When the reaction Ni(PF3)2* → Ni(PF3)* + PF3* on Ni/Si-terminated NiSi(111) is calculated with optB88-vdW//rev-vdW-DF2 (remark: this method puts whole depositions too far uphill), the reaction energy (each species adsorbed separately) is -0.41 eV. We ran optB88-vdW//rev-vdW-DF2 on the reaction cyclo[C(CC)CCCCHCH]* → CCHCHC(CC)CC* on Ru(10-11) (remark: not checked against measurements) and found that its reaction energy (each species adsorbed separately) is -0.69 eV. When the surface dissociation step H₂(ad) → 2 H(ad) on molybdenum(110) with a pre-existing oxygen coverage of 8.0 atoms per nm² (1.12 nm² cell) is calculated with optB88-vdW//rev-vdW-DF2 (remark: not checked against measurements), the reaction energy (each species adsorbed separately) is -0.73 eV. We ran r2SCAN+rVV10//rev-vdW-DF2 on the reaction SiICH3* → SiCH3* + I* on Si-terminated NbSi2(10-12) (remark: not checked against measurements) and found that its reaction energy (each species adsorbed separately) is -1.05 eV.